Computed values

At the SevenNet-0 (machine-learned potential) level, In7SnAs5Sb in P1 (close pair) shows an energy change ΔE on forming the pair from isolated defects of -0.018 eV.
According to HSE, Ta3Co6AsP5 in P31c (far pair) (remark: doubtful: it includes the strain energy of another functional's geometry) has an energy change ΔE on forming the pair from isolated defects of -0.039 eV.
According to HSE, Pt14BiSi20 in Pm (middle pair) (remark: doubtful: it includes the strain energy of another functional's geometry) has an energy change ΔE on forming the pair from isolated defects of -0.063 eV.
At the r²SCAN level, Ga14Se7Bi2Te12 in P1 (far pair) (remark: doubtful) shows an energy change ΔE on forming the pair from isolated defects of -0.084 eV.
According to PET-OMat-S (machine-learned potential), Mg2Ag4Ga2OF13 in P1 (close pair) (remark: doubtful: the cells may differ in a second way, such as a distortion that only some of them made, so their differences needn't come from the stated change) has an energy change ΔE on forming the pair from isolated defects of 0.384 eV.
At the HSEsol+SOC level, Sb12P2Se14Te7 in P1 (close pair) (remark: doubtful: it includes the strain energy of another functional's geometry) shows an energy change ΔE on forming the pair from isolated defects of 0.051 eV.
At the r²SCAN+SOC level, a sheet of Zr6PS9Te2 (middle pair) (remark: doubtful: it includes the strain energy of another functional's geometry) shows an energy change ΔE on forming the pair from isolated defects of -0.649 eV.
According to r²SCAN, In7RuSb8 in Fmm2 (close pair) (remark: doubtful) has an energy change ΔE on forming the pair from isolated defects of -0.401 eV.
According to HSE, Rh8PbGe5Si2 in P1 (close pair) (remark: doubtful: it includes the strain energy of another functional's geometry) has an energy change ΔE on forming the pair from isolated defects of -0.145 eV.
At the r²SCAN+D3(BJ) level, Mg6W3O14N in P1 (far pair) (remark: doubtful: it includes the strain energy of another functional's geometry) shows an energy change ΔE on forming the pair from isolated defects of 0.390 eV.
According to OFR2, Ta4B7P in P6/mmm (far pair) (remark: doubtful: it includes the strain energy of another functional's geometry) has an energy change ΔE on forming the pair from isolated defects of -1.260 eV.
According to HSE, Rb6Zr3S2F16 in P1 (far pair) (remark: doubtful: it includes the strain energy of another functional's geometry) has an energy change ΔE on forming the pair from isolated defects of -3.154 eV.
According to GGA-PBEsol, Pd8ON15 in R-3 (close pair) (remark: doubtful) has an energy change ΔE on forming the pair from isolated defects of 0.137 eV.
At the PET-MAD-S 1.6+D3(BJ) (machine-learned potential) level, Hg7BiO8 in Cm (far pair) shows an energy change ΔE on forming the pair from isolated defects of -0.338 eV.
According to Stillinger-Weber (force field), Cd9Se3Te5S in P31m (close pair) has an energy change ΔE on forming the pair from isolated defects of 0.103 eV.
According to MACE-MPA-0 (machine-learned potential), CrFe8Ge3 in C2 (far pair) (remark: doubtful: the cell, or its vacuum, may be too small for this result) has an energy change ΔE on forming the pair from isolated defects of 0.001 eV.
According to PET-OMat-S (machine-learned potential), Rb4Ag2As2SeS7 in P1 (close pair) has an energy change ΔE on forming the pair from isolated defects of -0.014 eV.
According to HSE, Hf9In2Ga25 in Imm2 (middle pair) (remark: doubtful: it includes the strain energy of another functional's geometry) has an energy change ΔE on forming the pair from isolated defects of -0.055 eV.
At the HSE12s level, Li2Ni13Au5 in I-4 (far pair) (remark: doubtful: it includes the strain energy of another functional's geometry) shows an energy change ΔE on forming the pair from isolated defects of 3.474 eV.
At the GFN1-xTB (tight binding) level, Ti7PtC5 in Cm (close pair) (remark: doubtful: it includes the strain energy of another functional's geometry) shows an energy change ΔE on forming the pair from isolated defects of 1.653 eV.
At the r²SCAN+rVV10 level, Pb4Hf2Ti2SeO11 in P1 (middle pair) (remark: doubtful: it includes the strain energy of another functional's geometry) shows an energy change ΔE on forming the pair from isolated defects of -1.082 eV.
At the PET-MAD-S 1.6 (machine-learned potential) level, Zn2Pt19Ag15 in P1 (close pair) shows an energy change ΔE on forming the pair from isolated defects of -0.102 eV.
At the r²SCAN level, Fe8CoPt5Ni2 in P-1 (far pair) (remark: doubtful: the cell, or its vacuum, may be too small for this result) shows an energy change ΔE on forming the pair from isolated defects of -0.004 eV.
At the SevenNet-0 (machine-learned potential) level, Li5PbNb2O8 in P2 (middle pair) (remark: doubtful: the cell, or its vacuum, may be too small for this result) shows an energy change ΔE on forming the pair from isolated defects of 0.212 eV.
At the HISS level, Mg8C8GeN15 in R3m (close pair) (remark: doubtful: it includes the strain energy of another functional's geometry) shows an energy change ΔE on forming the pair from isolated defects of -3.557 eV.
At the GGA-PBEsol level, K2Cu4Nb2TeSe7 in Cm (far pair) shows an energy change ΔE on forming the pair from isolated defects of 0.001 eV.
According to PET-MAD-S 1.6 (machine-learned potential), Ti4MoRh11 in Amm2 (close pair) has an energy change ΔE on forming the pair from isolated defects of 0.061 eV.
At the SOGGA level, Ti8Al7Ge in Imma (far pair) (remark: doubtful: it includes the strain energy of another functional's geometry) shows an energy change ΔE on forming the pair from isolated defects of 0.048 eV.
According to GGA-PBEsol, Al7SiP6As2 in Imm2 (far pair) (remark: doubtful: the reference from which the result counts may be unsound) has an energy change ΔE on forming the pair from isolated defects of 0.066 eV.
According to PBEsol+D3(BJ), In6Ga12As3Bi2Sb13 in P3 (far pair) (remark: doubtful: it includes the strain energy of another functional's geometry) has an energy change ΔE on forming the pair from isolated defects of -0.037 eV.
At the optB88-vdW level, Ta8Nb2C7S in Cc (far pair) (remark: doubtful: it includes the strain energy of another functional's geometry) shows an energy change ΔE on forming the pair from isolated defects of -0.399 eV.
At the r²SCAN+D3(BJ)-ATM level, Cs8SeCl5Br2 in P2/m (far pair) (remark: doubtful: it includes the strain energy of another functional's geometry) shows an energy change ΔE on forming the pair from isolated defects of 0.005 eV.